Relaxed structures from a DFT study of these cases:
- a 2-atom Zn cluster on Rh(111)
- a single Zn adatom on Rh(111)
- a 3-atom Zn cluster on Rh(111)
- a 4-atom Zn cluster on Rh(111)
- a 5-atom Zn cluster on Rh(111)
- a 6-atom Zn cluster on Rh(111)

They can include metastable forms and reference structures, such as a clean host or a free molecule. Learned potentials proposed many of the starting structures, and made any amorphous part.

A slab (Rh64Zn), relaxed in PBEsol with the first 32 atoms held:
65
Lattice="10.692 0 0 5.346 9.2596 0 0 0 25.047" pbc="T T F"
Rh 1.336 0.772 1.996
Rh 4.01 0.772 1.996
Rh 6.682 0.772 1.996
Rh 9.356 0.772 1.996
Rh 2.673 3.087 1.996
Rh 5.346 3.087 1.996
Rh 8.019 3.087 1.996
Rh 10.692 3.087 1.996
Rh 4.01 5.401 1.996
Rh 6.682 5.401 1.996
Rh 9.356 5.401 1.996
Rh 12.028 5.401 1.996
Rh 5.346 7.716 1.996
Rh 8.019 7.716 1.996
Rh 10.692 7.716 1.996
Rh 13.365 7.716 1.996
Rh 2.673 1.543 4.178
Rh 5.346 1.543 4.178
Rh 8.019 1.543 4.178
Rh 10.692 1.543 4.178
Rh 4.01 3.858 4.178
Rh 6.682 3.858 4.178
Rh 9.356 3.858 4.178
Rh 12.028 3.858 4.178
Rh 5.346 6.173 4.178
Rh 8.019 6.173 4.178
Rh 10.692 6.173 4.178
Rh 13.365 6.173 4.178
Rh 6.682 8.488 4.178
Rh 9.356 8.488 4.178
Rh 12.028 8.488 4.178
Rh 14.702 8.488 4.178
Rh 2.674 0 6.321
Rh 5.348 0.001 6.321
Rh 1.338 2.316 6.322
Rh 4.011 2.316 6.321
Rh 6.684 2.316 6.322
Rh 9.357 2.31 6.326
Rh 2.677 4.636 6.324
Rh 5.345 4.636 6.325
Rh 8.016 4.633 6.326
Rh 10.698 4.633 6.326
Rh 4.011 6.945 6.34
Rh 6.678 6.945 6.324
Rh 9.357 6.946 6.322
Rh 12.036 6.945 6.324
Rh 5.345 9.256 6.325
Rh 13.37 9.255 6.324
Rh 1.343 0.78 8.471
Rh 4.011 0.773 8.469
Rh 6.679 0.78 8.471
Rh 9.357 0.784 8.477
Rh 2.671 3.079 8.471
Rh 5.352 3.079 8.471
Rh 8.022 3.088 8.471
Rh 10.693 3.088 8.47
Rh 4.011 5.347 8.491
Rh 6.694 5.397 8.477
Rh 9.357 5.401 8.47
Rh 12.021 5.397 8.477
Rh 5.396 7.745 8.491
Rh 8.03 7.717 8.471
Rh 10.685 7.718 8.471
Rh 13.319 7.745 8.491
Zn 4.013 6.946 10.404

A slab (Rh64Zn), relaxed in PBEsol with the first 32 atoms held:
65
Lattice="10.692 0 0 5.346 9.2596 0 0 0 25.047" pbc="T T F"
Rh 1.336 0.772 1.996
Rh 4.01 0.772 1.996
Rh 6.682 0.772 1.996
Rh 9.356 0.772 1.996
Rh 2.673 3.087 1.996
Rh 5.346 3.087 1.996
Rh 8.019 3.087 1.996
Rh 10.692 3.087 1.996
Rh 4.01 5.401 1.996
Rh 6.682 5.401 1.996
Rh 9.356 5.401 1.996
Rh 12.028 5.401 1.996
Rh 5.346 7.716 1.996
Rh 8.019 7.716 1.996
Rh 10.692 7.716 1.996
Rh 13.365 7.716 1.996
Rh 2.673 1.543 4.178
Rh 5.346 1.543 4.178
Rh 8.019 1.543 4.178
Rh 10.692 1.543 4.178
Rh 4.01 3.858 4.178
Rh 6.682 3.858 4.178
Rh 9.356 3.858 4.178
Rh 12.028 3.858 4.178
Rh 5.346 6.173 4.178
Rh 8.019 6.173 4.178
Rh 10.692 6.173 4.178
Rh 13.365 6.173 4.178
Rh 6.682 8.488 4.178
Rh 9.356 8.488 4.178
Rh 12.028 8.488 4.178
Rh 14.702 8.488 4.178
Rh 0.005 0.004 6.324
Rh 2.672 0.004 6.324
Rh 5.347 0.001 6.323
Rh 8.021 0 6.323
Rh 4.006 2.318 6.322
Rh 6.684 2.316 6.323
Rh 9.362 2.318 6.322
Rh 12.03 2.319 6.33
Rh 2.671 4.629 6.33
Rh 5.344 4.632 6.324
Rh 8.024 4.632 6.323
Rh 10.697 4.629 6.33
Rh 4.01 6.941 6.324
Rh 6.684 6.946 6.321
Rh 9.358 6.942 6.324
Rh 12.03 6.94 6.322
Rh 1.338 0.765 8.48
Rh 4.016 0.765 8.469
Rh 6.684 0.772 8.468
Rh 9.352 0.765 8.469
Rh 2.715 3.064 8.494
Rh 5.357 3.087 8.469
Rh 8.012 3.087 8.469
Rh 10.653 3.064 8.494
Rh 4.018 5.406 8.48
Rh 6.685 5.404 8.47
Rh 9.35 5.406 8.48
Rh 12.031 5.449 8.494
Rh 5.349 7.716 8.47
Rh 8.019 7.716 8.47
Rh 10.69 7.725 8.469
Rh 13.371 7.725 8.469
Zn 12.031 3.858 10.419

A slab (Rh64Zn, net moment 0.9 μB), relaxed in r2SCAN+rVV10 with the first 32 atoms held:
65
Lattice="10.7147 0 0 5.3573 9.2792 0 0 0 25.1" pbc="T T F"
Rh 1.339 0.774 2
Rh 4.019 0.774 2
Rh 6.696 0.774 2
Rh 9.376 0.774 2
Rh 2.679 3.093 2
Rh 5.357 3.093 2
Rh 8.036 3.093 2
Rh 10.715 3.093 2
Rh 4.019 5.412 2
Rh 6.696 5.412 2
Rh 9.376 5.412 2
Rh 12.054 5.412 2
Rh 5.357 7.732 2
Rh 8.036 7.732 2
Rh 10.715 7.732 2
Rh 13.393 7.732 2
Rh 2.679 1.546 4.187
Rh 5.357 1.546 4.187
Rh 8.036 1.546 4.187
Rh 10.715 1.546 4.187
Rh 4.019 3.866 4.187
Rh 6.696 3.866 4.187
Rh 9.376 3.866 4.187
Rh 12.054 3.866 4.187
Rh 5.357 6.186 4.187
Rh 8.036 6.186 4.187
Rh 10.715 6.186 4.187
Rh 13.393 6.186 4.187
Rh 6.696 8.506 4.187
Rh 9.376 8.506 4.187
Rh 12.054 8.506 4.187
Rh 14.733 8.506 4.187
Rh 2.678 -0.001 6.339
Rh 5.357 -0.001 6.34
Rh 1.34 2.319 6.341
Rh 4.018 2.32 6.34
Rh 6.696 2.319 6.341
Rh 9.375 2.314 6.345
Rh 2.68 4.643 6.34
Rh 5.355 4.644 6.34
Rh 8.031 4.642 6.345
Rh 10.719 4.642 6.345
Rh 6.692 6.959 6.34
Rh 9.375 6.96 6.341
Rh 12.058 6.959 6.34
Rh 5.354 9.275 6.34
Rh 13.396 9.275 6.34
Rh 4.018 6.959 6.352
Rh 1.343 0.778 8.499
Rh 4.018 0.773 8.497
Rh 6.693 0.778 8.499
Rh 9.375 0.781 8.505
Rh 2.676 3.087 8.499
Rh 5.36 3.087 8.499
Rh 8.036 3.093 8.499
Rh 10.714 3.093 8.499
Rh 4.018 5.36 8.516
Rh 6.703 5.409 8.504
Rh 9.375 5.412 8.499
Rh 12.047 5.409 8.504
Rh 8.042 7.733 8.499
Rh 10.708 7.733 8.499
Rh 5.403 7.759 8.516
Rh 13.347 7.759 8.516
Zn 4.018 6.959 10.425

A slab (Rh64Zn), relaxed in RPBE with the first 32 atoms held:
65
Lattice="10.9002 0 0 5.4501 9.4399 0 0 0 25.5347" pbc="T T F"
Rh 1.362 0.787 2.035
Rh 4.088 0.787 2.035
Rh 6.812 0.787 2.035
Rh 9.538 0.787 2.035
Rh 2.725 3.147 2.035
Rh 5.45 3.147 2.035
Rh 8.175 3.147 2.035
Rh 10.9 3.147 2.035
Rh 4.088 5.506 2.035
Rh 6.812 5.506 2.035
Rh 9.538 5.506 2.035
Rh 12.262 5.506 2.035
Rh 5.45 7.866 2.035
Rh 8.175 7.866 2.035
Rh 10.9 7.866 2.035
Rh 13.625 7.866 2.035
Rh 2.725 1.573 4.259
Rh 5.45 1.573 4.259
Rh 8.175 1.573 4.259
Rh 10.9 1.573 4.259
Rh 4.088 3.933 4.259
Rh 6.812 3.933 4.259
Rh 9.538 3.933 4.259
Rh 12.262 3.933 4.259
Rh 5.45 6.293 4.259
Rh 8.175 6.293 4.259
Rh 10.9 6.293 4.259
Rh 13.625 6.293 4.259
Rh 6.812 8.653 4.259
Rh 9.538 8.653 4.259
Rh 12.262 8.653 4.259
Rh 14.988 8.653 4.259
Rh 5.45 -0.001 6.439
Rh 1.362 2.359 6.439
Rh 4.087 2.36 6.438
Rh 6.812 2.359 6.439
Rh 9.537 2.354 6.443
Rh 2.728 4.725 6.442
Rh 5.446 4.725 6.442
Rh 8.17 4.722 6.443
Rh 10.905 4.722 6.443
Rh 6.805 7.08 6.442
Rh 9.537 7.08 6.439
Rh 12.269 7.08 6.442
Rh 5.447 9.433 6.442
Rh 8.174 9.439 6.438
Rh 13.628 9.433 6.442
Rh 4.087 7.08 6.458
Rh 1.367 0.793 8.631
Rh 4.087 0.786 8.629
Rh 6.808 0.793 8.631
Rh 9.537 0.798 8.636
Rh 2.721 3.139 8.631
Rh 5.453 3.139 8.631
Rh 8.175 3.147 8.63
Rh 10.899 3.147 8.63
Rh 6.822 5.5 8.636
Rh 9.537 5.505 8.63
Rh 12.252 5.5 8.636
Rh 8.183 7.867 8.631
Rh 10.892 7.867 8.631
Rh 4.087 5.454 8.658
Rh 5.495 7.893 8.659
Rh 13.579 7.892 8.658
Zn 4.088 7.079 10.643

A slab (Rh64Zn2), relaxed in PBEsol with the first 32 atoms held:
66
Lattice="10.692 0 0 5.346 9.2596 0 0 0 25.047" pbc="T T F"
Rh 1.336 0.772 1.996
Rh 4.01 0.772 1.996
Rh 6.682 0.772 1.996
Rh 9.356 0.772 1.996
Rh 2.673 3.087 1.996
Rh 5.346 3.087 1.996
Rh 8.019 3.087 1.996
Rh 10.692 3.087 1.996
Rh 4.01 5.401 1.996
Rh 6.682 5.401 1.996
Rh 9.356 5.401 1.996
Rh 12.028 5.401 1.996
Rh 5.346 7.716 1.996
Rh 8.019 7.716 1.996
Rh 10.692 7.716 1.996
Rh 13.365 7.716 1.996
Rh 2.673 1.543 4.178
Rh 5.346 1.543 4.178
Rh 8.019 1.543 4.178
Rh 10.692 1.543 4.178
Rh 4.01 3.858 4.178
Rh 6.682 3.858 4.178
Rh 9.356 3.858 4.178
Rh 12.028 3.858 4.178
Rh 5.346 6.173 4.178
Rh 8.019 6.173 4.178
Rh 10.692 6.173 4.178
Rh 13.365 6.173 4.178
Rh 6.682 8.488 4.178
Rh 9.356 8.488 4.178
Rh 12.028 8.488 4.178
Rh 14.702 8.488 4.178
Rh 0.003 0.004 6.323
Rh 2.672 0.007 6.326
Rh 5.345 0.002 6.324
Rh 1.339 2.319 6.34
Rh 4.003 2.32 6.329
Rh 6.681 2.318 6.324
Rh 9.363 2.315 6.323
Rh 2.673 4.628 6.34
Rh 5.341 4.63 6.327
Rh 8.021 4.631 6.322
Rh 10.705 4.624 6.332
Rh 4.009 6.942 6.323
Rh 6.684 6.946 6.322
Rh 9.357 6.945 6.322
Rh 12.034 6.94 6.322
Rh 13.372 9.257 6.331
Rh 1.333 0.717 8.498
Rh 4.025 0.756 8.474
Rh 6.684 0.773 8.471
Rh 9.348 0.77 8.478
Rh 2.716 3.064 8.499
Rh 5.369 3.084 8.474
Rh 8.014 3.087 8.468
Rh 10.638 3.109 8.494
Rh 4.057 5.436 8.498
Rh 6.691 5.403 8.471
Rh 9.344 5.41 8.472
Rh 11.985 5.44 8.494
Rh 5.348 7.718 8.47
Rh 8.023 7.712 8.471
Rh 10.691 7.724 8.469
Rh 13.365 7.727 8.478
Zn 1.346 2.287 10.43
Zn 2.706 4.638 10.43

A slab (Rh64Zn2), relaxed in PBEsol with the first 32 atoms held:
66
Lattice="10.692 0 0 5.346 9.2596 0 0 0 25.047" pbc="T T F"
Rh 1.336 0.772 1.996
Rh 4.01 0.772 1.996
Rh 6.682 0.772 1.996
Rh 9.356 0.772 1.996
Rh 2.673 3.087 1.996
Rh 5.346 3.087 1.996
Rh 8.019 3.087 1.996
Rh 10.692 3.087 1.996
Rh 4.01 5.401 1.996
Rh 6.682 5.401 1.996
Rh 9.356 5.401 1.996
Rh 12.028 5.401 1.996
Rh 5.346 7.716 1.996
Rh 8.019 7.716 1.996
Rh 10.692 7.716 1.996
Rh 13.365 7.716 1.996
Rh 2.673 1.543 4.178
Rh 5.346 1.543 4.178
Rh 8.019 1.543 4.178
Rh 10.692 1.543 4.178
Rh 4.01 3.858 4.178
Rh 6.682 3.858 4.178
Rh 9.356 3.858 4.178
Rh 12.028 3.858 4.178
Rh 5.346 6.173 4.178
Rh 8.019 6.173 4.178
Rh 10.692 6.173 4.178
Rh 13.365 6.173 4.178
Rh 6.682 8.488 4.178
Rh 9.356 8.488 4.178
Rh 12.028 8.488 4.178
Rh 14.702 8.488 4.178
Rh 2.672 0.001 6.323
Rh 1.337 2.313 6.323
Rh 4.01 2.315 6.322
Rh 6.684 2.309 6.324
Rh 9.358 2.312 6.32
Rh 5.342 4.634 6.325
Rh 8.024 4.633 6.327
Rh 10.694 4.633 6.322
Rh 13.365 4.64 6.331
Rh 6.681 6.948 6.32
Rh 9.36 6.944 6.322
Rh 12.033 6.947 6.336
Rh 14.701 6.949 6.331
Rh 10.701 9.255 6.331
Rh 13.368 9.257 6.331
Rh 16.035 9.258 6.333
Rh 1.346 0.777 8.48
Rh 4.007 0.779 8.472
Rh 6.673 0.793 8.482
Rh 9.367 0.816 8.501
Rh 2.678 3.08 8.472
Rh 5.347 3.087 8.469
Rh 8.015 3.092 8.469
Rh 10.693 3.087 8.467
Rh 12.02 5.347 8.499
Rh 4.023 5.382 8.482
Rh 6.686 5.395 8.469
Rh 9.348 5.396 8.476
Rh 5.39 7.704 8.501
Rh 8.02 7.717 8.467
Rh 10.641 7.736 8.499
Rh 13.372 7.72 8.483
Zn 12.071 6.969 10.426
Zn 14.656 8.461 10.442

A slab (Rh64Zn2), relaxed in PBEsol with the first 32 atoms held:
66
Lattice="10.692 0 0 5.346 9.2596 0 0 0 25.047" pbc="T T F"
Rh 1.336 0.772 1.996
Rh 4.01 0.772 1.996
Rh 6.682 0.772 1.996
Rh 9.356 0.772 1.996
Rh 2.673 3.087 1.996
Rh 5.346 3.087 1.996
Rh 8.019 3.087 1.996
Rh 10.692 3.087 1.996
Rh 4.01 5.401 1.996
Rh 6.682 5.401 1.996
Rh 9.356 5.401 1.996
Rh 12.028 5.401 1.996
Rh 5.346 7.716 1.996
Rh 8.019 7.716 1.996
Rh 10.692 7.716 1.996
Rh 13.365 7.716 1.996
Rh 2.673 1.543 4.178
Rh 5.346 1.543 4.178
Rh 8.019 1.543 4.178
Rh 10.692 1.543 4.178
Rh 4.01 3.858 4.178
Rh 6.682 3.858 4.178
Rh 9.356 3.858 4.178
Rh 12.028 3.858 4.178
Rh 5.346 6.173 4.178
Rh 8.019 6.173 4.178
Rh 10.692 6.173 4.178
Rh 13.365 6.173 4.178
Rh 6.682 8.488 4.178
Rh 9.356 8.488 4.178
Rh 12.028 8.488 4.178
Rh 14.702 8.488 4.178
Rh 2.675 0.001 6.323
Rh 5.353 -0.001 6.324
Rh 8.021 0.001 6.34
Rh 10.689 0 6.324
Rh 1.338 2.315 6.322
Rh 4.012 2.315 6.322
Rh 6.688 2.312 6.324
Rh 9.354 2.312 6.324
Rh 2.675 4.631 6.322
Rh 5.348 4.631 6.324
Rh 8.021 4.626 6.327
Rh 10.694 4.63 6.323
Rh 6.68 6.948 6.327
Rh 9.361 6.948 6.327
Rh 12.032 6.95 6.324
Rh 14.702 6.951 6.324
Rh 1.346 0.773 8.472
Rh 4.005 0.773 8.472
Rh 6.641 0.798 8.49
Rh 9.401 0.798 8.49
Rh 2.675 3.088 8.47
Rh 5.344 3.093 8.472
Rh 8.021 3.097 8.478
Rh 10.698 3.094 8.472
Rh 4.014 5.396 8.472
Rh 6.685 5.403 8.472
Rh 9.357 5.403 8.471
Rh 12.028 5.396 8.472
Rh 5.356 7.712 8.478
Rh 8.021 7.717 8.471
Rh 10.686 7.713 8.478
Rh 13.367 7.667 8.49
Zn 8.023 0.002 10.414
Zn 7.979 0.004 12.872

A slab (Rh64Zn2), relaxed in PBEsol with the first 32 atoms held:
66
Lattice="10.692 0 0 5.346 9.2596 0 0 0 25.047" pbc="T T F"
Rh 1.336 0.772 1.996
Rh 4.01 0.772 1.996
Rh 6.682 0.772 1.996
Rh 9.356 0.772 1.996
Rh 2.673 3.087 1.996
Rh 5.346 3.087 1.996
Rh 8.019 3.087 1.996
Rh 10.692 3.087 1.996
Rh 4.01 5.401 1.996
Rh 6.682 5.401 1.996
Rh 9.356 5.401 1.996
Rh 12.028 5.401 1.996
Rh 5.346 7.716 1.996
Rh 8.019 7.716 1.996
Rh 10.692 7.716 1.996
Rh 13.365 7.716 1.996
Rh 2.673 1.543 4.178
Rh 5.346 1.543 4.178
Rh 8.019 1.543 4.178
Rh 10.692 1.543 4.178
Rh 4.01 3.858 4.178
Rh 6.682 3.858 4.178
Rh 9.356 3.858 4.178
Rh 12.028 3.858 4.178
Rh 5.346 6.173 4.178
Rh 8.019 6.173 4.178
Rh 10.692 6.173 4.178
Rh 13.365 6.173 4.178
Rh 6.682 8.488 4.178
Rh 9.356 8.488 4.178
Rh 12.028 8.488 4.178
Rh 14.702 8.488 4.178
Rh 2.674 0 6.322
Rh 5.348 0.001 6.322
Rh 1.339 2.316 6.324
Rh 4.011 2.317 6.322
Rh 6.684 2.316 6.324
Rh 9.357 2.311 6.327
Rh 2.677 4.636 6.325
Rh 5.346 4.636 6.324
Rh 8.016 4.633 6.327
Rh 10.698 4.633 6.327
Rh 4.011 6.946 6.34
Rh 6.679 6.944 6.324
Rh 9.357 6.946 6.323
Rh 12.035 6.944 6.323
Rh 5.344 9.256 6.326
Rh 13.37 9.257 6.323
Rh 1.342 0.779 8.473
Rh 4.011 0.773 8.47
Rh 6.68 0.779 8.472
Rh 9.357 0.782 8.478
Rh 2.672 3.081 8.472
Rh 5.351 3.081 8.472
Rh 8.022 3.087 8.472
Rh 10.693 3.088 8.471
Rh 4.011 5.353 8.493
Rh 6.693 5.397 8.478
Rh 9.358 5.402 8.472
Rh 12.022 5.398 8.478
Rh 5.391 7.742 8.492
Rh 8.028 7.717 8.472
Rh 10.687 7.718 8.472
Rh 13.321 7.744 8.486
Zn 4.013 6.947 10.411
Zn 14.131 7.329 12.768

A slab (Rh64Zn2, net moment 1.5 μB), relaxed in r2SCAN+rVV10 with the first 32 atoms held:
66
Lattice="10.7147 0 0 5.3573 9.2792 0 0 0 25.1" pbc="T T F"
Rh 1.339 0.774 2
Rh 4.019 0.774 2
Rh 6.696 0.774 2
Rh 9.376 0.774 2
Rh 2.679 3.093 2
Rh 5.357 3.093 2
Rh 8.036 3.093 2
Rh 10.715 3.093 2
Rh 4.019 5.412 2
Rh 6.696 5.412 2
Rh 9.376 5.412 2
Rh 12.054 5.412 2
Rh 5.357 7.732 2
Rh 8.036 7.732 2
Rh 10.715 7.732 2
Rh 13.393 7.732 2
Rh 2.679 1.546 4.187
Rh 5.357 1.546 4.187
Rh 8.036 1.546 4.187
Rh 10.715 1.546 4.187
Rh 4.019 3.866 4.187
Rh 6.696 3.866 4.187
Rh 9.376 3.866 4.187
Rh 12.054 3.866 4.187
Rh 5.357 6.186 4.187
Rh 8.036 6.186 4.187
Rh 10.715 6.186 4.187
Rh 13.393 6.186 4.187
Rh 6.696 8.506 4.187
Rh 9.376 8.506 4.187
Rh 12.054 8.506 4.187
Rh 14.733 8.506 4.187
Rh 2.676 0.005 6.343
Rh 5.353 0.002 6.344
Rh 10.715 0.003 6.34
Rh 4.011 2.323 6.345
Rh 6.693 2.322 6.344
Rh 9.38 2.318 6.339
Rh 5.351 4.638 6.343
Rh 8.035 4.64 6.341
Rh 10.725 4.633 6.348
Rh 6.696 6.959 6.34
Rh 9.374 6.959 6.341
Rh 12.057 6.956 6.339
Rh 14.73 6.957 6.34
Rh 1.341 2.321 6.353
Rh 2.678 4.637 6.353
Rh 13.398 9.276 6.353
Rh 1.333 0.719 8.525
Rh 4.026 0.759 8.502
Rh 6.694 0.774 8.502
Rh 9.367 0.771 8.507
Rh 2.716 3.071 8.521
Rh 5.373 3.092 8.502
Rh 8.03 3.093 8.498
Rh 10.66 3.114 8.518
Rh 4.061 5.445 8.525
Rh 6.699 5.414 8.5
Rh 9.364 5.419 8.501
Rh 12.008 5.448 8.518
Rh 5.356 7.733 8.498
Rh 8.036 7.729 8.5
Rh 10.711 7.737 8.498
Rh 13.39 7.739 8.507
Zn 1.351 2.293 10.449
Zn 2.708 4.642 10.449

A slab (Rh64Zn2), relaxed in RPBE with the first 32 atoms held:
66
Lattice="10.9002 0 0 5.4501 9.4399 0 0 0 25.5347" pbc="T T F"
Rh 1.362 0.787 2.035
Rh 4.088 0.787 2.035
Rh 6.812 0.787 2.035
Rh 9.538 0.787 2.035
Rh 2.725 3.147 2.035
Rh 5.45 3.147 2.035
Rh 8.175 3.147 2.035
Rh 10.9 3.147 2.035
Rh 4.088 5.506 2.035
Rh 6.812 5.506 2.035
Rh 9.538 5.506 2.035
Rh 12.262 5.506 2.035
Rh 5.45 7.866 2.035
Rh 8.175 7.866 2.035
Rh 10.9 7.866 2.035
Rh 13.625 7.866 2.035
Rh 2.725 1.573 4.259
Rh 5.45 1.573 4.259
Rh 8.175 1.573 4.259
Rh 10.9 1.573 4.259
Rh 4.088 3.933 4.259
Rh 6.812 3.933 4.259
Rh 9.538 3.933 4.259
Rh 12.262 3.933 4.259
Rh 5.45 6.293 4.259
Rh 8.175 6.293 4.259
Rh 10.9 6.293 4.259
Rh 13.625 6.293 4.259
Rh 6.812 8.653 4.259
Rh 9.538 8.653 4.259
Rh 12.262 8.653 4.259
Rh 14.988 8.653 4.259
Rh 0.002 0.004 6.44
Rh 2.721 0.006 6.443
Rh 5.446 0.002 6.441
Rh 4.076 2.366 6.449
Rh 6.808 2.362 6.441
Rh 9.544 2.359 6.439
Rh 5.442 4.719 6.444
Rh 8.175 4.719 6.439
Rh 4.085 7.075 6.44
Rh 6.811 7.08 6.439
Rh 9.538 7.079 6.439
Rh 12.266 7.074 6.439
Rh 13.63 9.436 6.449
Rh 1.366 2.363 6.459
Rh 2.723 4.715 6.459
Rh 10.913 4.712 6.451
Rh 4.099 0.77 8.633
Rh 6.81 0.787 8.63
Rh 9.527 0.783 8.636
Rh 5.47 3.144 8.633
Rh 8.168 3.146 8.628
Rh 6.818 5.508 8.631
Rh 9.525 5.513 8.632
Rh 5.449 7.866 8.629
Rh 8.176 7.861 8.631
Rh 10.897 7.872 8.628
Rh 13.622 7.877 8.636
Rh 1.356 0.73 8.662
Rh 2.761 3.125 8.68
Rh 10.844 3.166 8.659
Rh 4.133 5.54 8.662
Rh 12.217 5.544 8.659
Zn 1.358 2.306 10.665
Zn 2.769 4.75 10.665

A slab (Rh64Zn2, net moment 0.9 μB), relaxed in r2SCAN+rVV10 with the first 32 atoms held:
66
Lattice="10.7147 0 0 5.3573 9.2792 0 0 0 25.1" pbc="T T F"
Rh 1.339 0.774 2
Rh 4.019 0.774 2
Rh 6.696 0.774 2
Rh 9.376 0.774 2
Rh 2.679 3.093 2
Rh 5.357 3.093 2
Rh 8.036 3.093 2
Rh 10.715 3.093 2
Rh 4.019 5.412 2
Rh 6.696 5.412 2
Rh 9.376 5.412 2
Rh 12.054 5.412 2
Rh 5.357 7.732 2
Rh 8.036 7.732 2
Rh 10.715 7.732 2
Rh 13.393 7.732 2
Rh 2.679 1.546 4.187
Rh 5.357 1.546 4.187
Rh 8.036 1.546 4.187
Rh 10.715 1.546 4.187
Rh 4.019 3.866 4.187
Rh 6.696 3.866 4.187
Rh 9.376 3.866 4.187
Rh 12.054 3.866 4.187
Rh 5.357 6.186 4.187
Rh 8.036 6.186 4.187
Rh 10.715 6.186 4.187
Rh 13.393 6.186 4.187
Rh 6.696 8.506 4.187
Rh 9.376 8.506 4.187
Rh 12.054 8.506 4.187
Rh 14.733 8.506 4.187
Rh 2.678 0 6.342
Rh 1.338 2.319 6.34
Rh 4.018 2.319 6.34
Rh 6.699 2.317 6.34
Rh 9.372 2.317 6.34
Rh 2.678 4.64 6.34
Rh 5.357 4.639 6.342
Rh 8.036 4.635 6.346
Rh 10.715 4.639 6.342
Rh 6.692 6.961 6.346
Rh 9.379 6.961 6.346
Rh 12.054 6.963 6.34
Rh 14.732 6.963 6.34
Rh 10.718 9.277 6.34
Rh 16.068 9.277 6.34
Rh 8.036 0 6.353
Rh 1.344 0.773 8.501
Rh 4.013 0.774 8.501
Rh 6.654 0.797 8.514
Rh 9.417 0.797 8.514
Rh 2.678 3.093 8.498
Rh 5.354 3.096 8.501
Rh 8.036 3.099 8.506
Rh 10.717 3.096 8.501
Rh 4.019 5.408 8.501
Rh 6.697 5.413 8.501
Rh 9.375 5.413 8.501
Rh 12.052 5.408 8.501
Rh 5.362 7.729 8.506
Rh 8.036 7.732 8.501
Rh 10.709 7.729 8.505
Rh 13.393 7.683 8.514
Zn 8.036 0 10.429
Zn 7.999 0.002 12.89

A slab (Rh64Zn2), relaxed in RPBE with the first 32 atoms held:
66
Lattice="10.9002 0 0 5.4501 9.4399 0 0 0 25.5347" pbc="T T F"
Rh 1.362 0.787 2.035
Rh 4.088 0.787 2.035
Rh 6.812 0.787 2.035
Rh 9.538 0.787 2.035
Rh 2.725 3.147 2.035
Rh 5.45 3.147 2.035
Rh 8.175 3.147 2.035
Rh 10.9 3.147 2.035
Rh 4.088 5.506 2.035
Rh 6.812 5.506 2.035
Rh 9.538 5.506 2.035
Rh 12.262 5.506 2.035
Rh 5.45 7.866 2.035
Rh 8.175 7.866 2.035
Rh 10.9 7.866 2.035
Rh 13.625 7.866 2.035
Rh 2.725 1.573 4.259
Rh 5.45 1.573 4.259
Rh 8.175 1.573 4.259
Rh 10.9 1.573 4.259
Rh 4.088 3.933 4.259
Rh 6.812 3.933 4.259
Rh 9.538 3.933 4.259
Rh 12.262 3.933 4.259
Rh 5.45 6.293 4.259
Rh 8.175 6.293 4.259
Rh 10.9 6.293 4.259
Rh 13.625 6.293 4.259
Rh 6.812 8.653 4.259
Rh 9.538 8.653 4.259
Rh 12.262 8.653 4.259
Rh 14.988 8.653 4.259
Rh 2.725 -0.001 6.441
Rh 5.456 -0.001 6.442
Rh 10.893 -0.001 6.442
Rh 1.361 2.359 6.439
Rh 4.088 2.359 6.439
Rh 6.815 2.354 6.442
Rh 9.534 2.354 6.442
Rh 2.724 4.721 6.439
Rh 5.449 4.72 6.441
Rh 8.175 4.714 6.444
Rh 10.9 4.72 6.441
Rh 6.808 7.082 6.444
Rh 9.542 7.082 6.444
Rh 12.265 7.085 6.442
Rh 14.984 7.085 6.442
Rh 8.175 -0.001 6.457
Rh 1.368 0.787 8.632
Rh 4.081 0.787 8.632
Rh 2.725 3.146 8.629
Rh 5.446 3.151 8.632
Rh 8.175 3.156 8.637
Rh 10.904 3.151 8.632
Rh 4.089 5.501 8.632
Rh 6.813 5.507 8.632
Rh 9.537 5.507 8.632
Rh 12.26 5.501 8.632
Rh 5.458 7.861 8.637
Rh 8.175 7.865 8.632
Rh 10.891 7.861 8.637
Rh 6.772 0.809 8.657
Rh 9.577 0.809 8.657
Rh 13.625 7.821 8.657
Zn 8.174 0 10.655
Zn 13.617 9.437 13.26

A slab (Rh64Zn3), relaxed in PBEsol with the first 32 atoms held:
67
Lattice="10.692 0 0 5.346 9.2596 0 0 0 25.047" pbc="T T F"
Rh 1.336 0.772 1.996
Rh 4.01 0.772 1.996
Rh 6.682 0.772 1.996
Rh 9.356 0.772 1.996
Rh 2.673 3.087 1.996
Rh 5.346 3.087 1.996
Rh 8.019 3.087 1.996
Rh 10.692 3.087 1.996
Rh 4.01 5.401 1.996
Rh 6.682 5.401 1.996
Rh 9.356 5.401 1.996
Rh 12.028 5.401 1.996
Rh 5.346 7.716 1.996
Rh 8.019 7.716 1.996
Rh 10.692 7.716 1.996
Rh 13.365 7.716 1.996
Rh 2.673 1.543 4.178
Rh 5.346 1.543 4.178
Rh 8.019 1.543 4.178
Rh 10.692 1.543 4.178
Rh 4.01 3.858 4.178
Rh 6.682 3.858 4.178
Rh 9.356 3.858 4.178
Rh 12.028 3.858 4.178
Rh 5.346 6.173 4.178
Rh 8.019 6.173 4.178
Rh 10.692 6.173 4.178
Rh 13.365 6.173 4.178
Rh 6.682 8.488 4.178
Rh 9.356 8.488 4.178
Rh 12.028 8.488 4.178
Rh 14.702 8.488 4.178
Rh 0.004 0.005 6.328
Rh 2.672 0.004 6.328
Rh 4.011 2.316 6.315
Rh 6.684 2.321 6.327
Rh 9.357 2.315 6.315
Rh 12.03 2.324 6.344
Rh 5.343 4.631 6.327
Rh 8.025 4.63 6.327
Rh 10.701 4.626 6.344
Rh 13.359 4.626 6.345
Rh 4.009 6.941 6.327
Rh 6.684 6.946 6.323
Rh 9.359 6.941 6.328
Rh 12.03 6.945 6.315
Rh 10.689 9.258 6.328
Rh 13.371 9.258 6.327
Rh 1.339 0.721 8.513
Rh 4.024 0.762 8.473
Rh 6.684 0.772 8.472
Rh 9.345 0.762 8.473
Rh 2.724 3.059 8.495
Rh 5.363 3.081 8.473
Rh 8.006 3.082 8.473
Rh 10.645 3.059 8.494
Rh 4.056 5.428 8.513
Rh 6.685 5.403 8.473
Rh 9.313 5.428 8.513
Rh 12.031 5.459 8.495
Rh 5.348 7.717 8.473
Rh 8.02 7.717 8.473
Rh 10.691 7.733 8.473
Rh 13.369 7.733 8.472
Zn 1.337 2.302 10.465
Zn 2.691 4.64 10.465
Zn 10.681 4.636 10.465
